[RPBE on r2SCAN geometries] TaN [P-6m2], substitutional platinum impurity at the tantalum site, element-rich limits at μi = μi(pure element) or where a vacancy formation energy reaches zero, other compounds neglected (remark: not checked against measurements): dissolution energy of Pt from bulk Pt (Ta-rich) = 4.39 eV, dissolution energy of Pt from bulk Pt (N-rich) = 2.50 eV
[RPBE on rescaled r2SCAN geometries] CoSi [P213], I trapped at a vacancy of Si, I next to 7 Co and 6 Si, including the vacancy's formation, I taken from I2 gas, removed Si referred to the pure element (remark: not checked against measurements): E_sol (no ZPE) = 6.11 eV, zero-point-corrected dissolution energy (zero-point term from r²SCAN) = 6.15 eV